DFT results

Ti2NiPtSi2 (P-4m2)
functional: PBE0
remark: doubtful: it includes the strain energy of another functional's geometry
E_mix (ref. TiNiSi and TiPtSi, both F-43m): 22.27 meV atom⁻¹